First-principles data

SrSn0.75Ti0.25O3/Ca0.5Pb0.5Zr0.5Hf0.5O3 on SrSn0.75Ti0.25O3(001) by a dielectric-dependent hybrid with spin–orbit coupling (remark: this method failed a lab check: barrier for electrons) => electron barrier from SrSn₀.₇₅Ti₀.₂₅O₃ into Ca₀.₅Pb₀.₅Zr₀.₅Hf₀.₅O₃ 0.750 eV
Be(0001) on BaF2(111) (fluorite structure) by r²SCAN+rVV10 (remark: this method failed a lab check: a work of adhesion's change between two substrates) => reversible work per unit area to separate the interface into two free surfaces 0.570 J/m², work of adhesion Wad (at most 2γ_metal) 0.566 J/m², wetting angle 136 deg
I-42d CuGaSe₂(110) with a Pa-3 SrN₂O₆(110) overlayer by r²SCAN+rVV10 => work per unit area to separate the interface into two free surfaces 0.289 J/m², shortest film–substrate distance 2.15 Å, interface dipole potential step ΔV -0.662 eV
Fm-3m Mg₂Sn(110) with a Pm-3m CsAu(110) overlayer, fit 2 by r²SCAN+rVV10 => work per unit area to separate the interface into two free surfaces 0.744 J/m², shortest film–substrate distance 2.68 Å, interface dipole potential step ΔV -2.00 eV
RuZrGe (space group Ima2) by DFT-r2SCAN => heat of formation -0.85 eV per atom
R-3 CrCl₃(0001) with a Fd-3m Mg₂GeO₄(111) overlayer by r²SCAN+rVV10 => work per unit area to separate the interface into two free surfaces 0.391 J/m², shortest film–substrate distance 2.56 Å, interface dipole potential step ΔV -0.166 eV
P-3m1 Ge₂As₂Te₅(0001) with a P-3m1 HfS₂(0001) overlayer by r²SCAN+rVV10 => work per unit area to separate the interface into two free surfaces 0.272 J/m², shortest film–substrate distance 3.57 Å, interface dipole potential step ΔV 0.711 eV
P6₃/mmc InGaO₃(10-12) with a Fm-3m Li₂Te(110) overlayer by r²SCAN+rVV10 => work per unit area to separate the interface into two free surfaces 1.05 J/m², shortest film–substrate distance 1.78 Å, interface dipole potential step ΔV -0.989 eV
R3m GeTe(11-20)/I4/m Ba₂CaWO₆(001) stack, fit 3 by r²SCAN+rVV10 with HSE06 band edges => hole barrier from GeTe into Ba₂CaWO₆ 3.81 eV, electron barrier from Ba₂CaWO₆ into GeTe 0.271 eV
P63/mmc Hf(0001) on P63/mmc Sc2O2S(0001) by r²SCAN+rVV10 => shortest film–substrate distance 2.14 Å, interface dipole potential step ΔV 1.58 eV
Fd-3m LiZn(100)/Pbam PbZrO₃(001) by r²SCAN+rVV10 with HSE06 band edges (remark: this method failed a lab check: a barrier's change between two metals on one substrate) => n-type Schottky barrier height 0.278 eV, p-type Schottky barrier height 3.26 eV
Pm-3m TmAu(100)/Pnma BiCuS₂(100) by r²SCAN+rVV10 with HSE06 band edges (remark: this method failed a lab check: a barrier's change between two metals on one substrate; 4f levels left out) => n-type Schottky barrier height 0.297 eV, p-type Schottky barrier height 0.905 eV
Fm-3m SrO(100) with a Pnnm FeSe₂(010) overlayer, fit 2 by r²SCAN+rVV10 => work per unit area to separate the interface into two free surfaces 0.450 J/m², shortest film–substrate distance 3.18 Å, interface dipole potential step ΔV 1.06 eV
P-3m1 Sb2Te(0001) on P42/nmc ZrO2(101) by r²SCAN+rVV10 => shortest film–substrate distance 2.90 Å, interface dipole potential step ΔV -0.108 eV
Pnma TlF₃(101) with a R-3m KHoS₂(0001) overlayer by r²SCAN+rVV10 => work per unit area to separate the interface into two free surfaces 1.09 J/m², shortest film–substrate distance 2.56 Å, interface dipole potential step ΔV -5.15 eV
P6₃/mmc V₂AlC(0001) with a Ccce AuSn₄(001) overlayer by r²SCAN+rVV10 => work per unit area to separate the interface into two free surfaces 3.15 J/m², shortest film–substrate distance 2.69 Å, Φ(AuSn₄) − Φ(V₂AlC) -0.614 eV
I-4 BAsO₄(100) with a P-6m2 LiPd(10-11) overlayer by r²SCAN+rVV10 => shortest film–substrate distance 1.79 Å, interface dipole potential step ΔV -2.05 eV
R-3m Bi₂Te₂S(0001) with an I4/mcm Ir₃Si(001) overlayer by r²SCAN+rVV10 => shortest film–substrate distance 2.61 Å, interface dipole potential step ΔV 0.837 eV
Pca2₁ CoAsS(010) with a Fd-3m C(100) overlayer by r²SCAN+rVV10 => work per unit area to separate the interface into two free surfaces 3.03 J/m², shortest film–substrate distance 1.78 Å
Fm-3m TiN(100)/F-43m ScPdSb(100) by r²SCAN+rVV10 with HSE06 band edges (remark: this method failed a lab check: a barrier's change between two metals on one substrate) => n-type Schottky barrier height 0.461 eV, p-type Schottky barrier height -0.0606 eV
1L HfSe₂/Sb(01-12) interface by r²SCAN+rVV10 => work of separation without relaxation 0.341 J/m², interfacial spacing 3.50 Å, WF of the contact 4.26 eV, vacuum level shift on adding the 2D layer 0.681 eV
P6₃/mmc MoSe₂(0001) with a Pm-3m Ni₃Si(111) overlayer by r²SCAN+rVV10 => shortest film–substrate distance 2.40 Å, interface dipole potential step ΔV 0.495 eV
P-6m2 MoP(0001)/Cm ScAl₃N₄(010) [wurtzite (11-20)] by r²SCAN+rVV10 with HSE06 band edges (remark: this method failed a lab check: a barrier's change between two metals on one substrate) => n-type Schottky barrier height 2.23 eV, p-type Schottky barrier height 2.81 eV
Pnma IrSi(101) with an I4/mmm In(001) overlayer by r²SCAN+rVV10 => shortest film–substrate distance 2.71 Å, Φ(In) − Φ(IrSi) -1.24 eV
Au(111) in contact with Li₂CO₃(001) (zabuyelite type) by r²SCAN+rVV10 (remark: this method failed a lab check: a work of adhesion's change between two substrates) => reversible work per unit area to separate the interface into two free surfaces 0.450 J/m², work of adhesion Wad (at most 2γ_metal) 0.445 J/m², wetting angle 130 deg
I4/mmm NbGa3(112) on P63/mmc AuSn(0001) by r²SCAN+rVV10 => work per unit area to separate the interface into two free surfaces 1.83 J/m², shortest film–substrate distance 2.51 Å, Φ(NbGa₃) − Φ(AuSn) 0.0539 eV
R3m KNO₃(11-20) with a Fm-3m Ag(111) overlayer by r²SCAN+rVV10 (remark: this method failed a lab check: work of separation) => work per unit area to separate the interface into two free surfaces 0.315 J/m²
Pnnm RuAs₂(101) with a Fm-3m Al(100) overlayer by r²SCAN+rVV10 => shortest film–substrate distance 2.45 Å, interface dipole potential step ΔV -0.318 eV
P42/mnm TaO2(100) on R-3m GeSb2Te4(0001) by r²SCAN+rVV10 (remark: this method failed a lab check: work of separation) => work per unit area to separate the interface into two free surfaces 0.279 J/m²
double perovskite Ca₂NaIO₆ by r²SCAN+rVV10 => D_calc 4.33 g/cm^3, energy relative to the most stable decomposition products -38 meV per atom, cohesive energy Ec 4.46 eV per atom
CF/TiNBr vdW heterojunction by r²SCAN+rVV10 => interface binding energy 12.0 meV/Å², interlayer spacing 3.01 Å, potential step due to the interface dipole -0.0445 eV
Pnma LaBO₃(100)/P6₃/mmc WSe₂(0001) stack, fit 2 by r²SCAN+rVV10 with HSE06 band edges => hole barrier from LaBO₃ into WSe₂ -1.85 eV, electron barrier from WSe₂ into LaBO₃ 3.47 eV